[r2SCAN+rVV10] SnPtSr(1 0 0) slab (#62): E_surf = 1.07 J m-2
[DFT-r2SCAN] In8SiO14(0 1 3) slab (#26) (remark: may be polar): E_surf = 0.87 J m-2
[r2SCAN+U] Ag2ZnMnO4 (P2/m), (31-1) surface: E_surf = 1.11 J m-2
[DFT-r2SCAN] Sn6Nb6Tb(10-10) slab (#191): E_surf = 1.68 J m-2
[r2SCAN+rVV10] SmRbSe4(1 1 1) slab (#125): E_surf = 0.55 J m-2
[r2SCAN+rVV10] In2Ir2Ac(1 1 2) slab (#139): E_surf = 1.24 J m-2
[r2SCAN+rVV10] wurtzite indium phosphide(11-20) slab (#186): E_surf = 0.77 J m-2 [lab value: InP (F-43m): surface energy = 0.86 J/m² (single crystal, (110) face, indentation bend fracture)]
[DFT-r2SCAN] Li2EuSiTe4 (I-42m), (100) surface: E_surf = 0.28 J m-2
[DFT-r2SCAN] NiPbF6(01-12) slab (#148): E_surf = 0.47 J m-2
[DFT-r2SCAN] tetragonal perovskite VPbO3(1 0 1) slab (remark: may be polar): E_surf = 0.70 J m-2
[DFT-r2SCAN] Ni4Nb4Si7(1 0 0) slab (#139), spin-restricted: E_surf = 1.96 J m-2
[DFT-r2SCAN] InCd2CuSe4(1 0 2) slab (#121): E_surf = 0.41 J m-2
[DFT-r2SCAN] ReNbSi(2 3 1) slab (#46): E_surf = 2.26 J m-2
[DFT-r2SCAN] Hg2TlCsSe4(0 1 0) slab (#23): E_surf = 0.13 J m-2
[r2SCAN+rVV10] NaCs2SbBr6(2 2 1) slab (#225): E_surf = 0.28 J m-2
[r2SCAN+rVV10] Bi2TmO4Cl(0 0 1) slab (#123) (remark: may be polar): E_surf = 1.22 J m-2
[r2SCAN+rVV10] ZnY4Te3(0 1 0) slab (#65): E_surf = 0.74 J m-2
[r2SCAN+rVV10] Mg(OH)Cl (P63mc), (10-11) surface: E_surf = 0.55 J m-2
[DFT-PBEsol] Ga2GeTe(1 0 1) slab (#122) (remark: may be polar): E_surf = 0.68 J m-2
[DFT-r2SCAN] Re5MoTi4(0 0 1) slab (#123): E_surf = 3.32 J m-2
[DFT-r2SCAN] cubic BaSnO3 (Pm-3m), (211) surface: E_surf = 1.40 J m-2
[r2SCAN+rVV10] Cd5Se4S (Imm2), (010) surface: E_surf = 0.48 J m-2
[r2SCAN+rVV10] C14 MoBe2 (P63/mmc), (11-20) surface: E_surf = 3.51 J m-2
[DFT-r2SCAN] Ga4CdBaO8(1 0 0) slab (#44): E_surf = 1.13 J m-2
[r2SCAN+rVV10] ordered GeTe0.25Se0.75(11-20) slab (#160): E_surf = 0.41 J m-2
[DFT-r2SCAN] LaHfSbO6 (P312), (2-1-12) surface: E_surf = 1.13 J m-2
[r2SCAN+rVV10] PbSc3O(1 1 0) slab (#221): E_surf = 1.21 J m-2
[r2SCAN+rVV10] disilicon dinitride oxide(0 1 0) slab (#36): E_surf = 2.42 J m-2
[DFT-r2SCAN] TiGaO3(11-22) slab (#162): E_surf = 0.94 J m-2
[DFT-r2SCAN] Sc3SiS2(1 0 3) slab (#71): E_surf = 0.74 J m-2
[DFT-r2SCAN] In2Te2S(1 3 0) slab (#9): E_surf = 0.37 J m-2
[DFT-r2SCAN] Rh2HfSc(1 1 0) slab (#225): E_surf = 1.54 J m-2